r²SCAN run on K2Si3S7 (P1) finished: cell volume per atom = 26.1 A^3/atom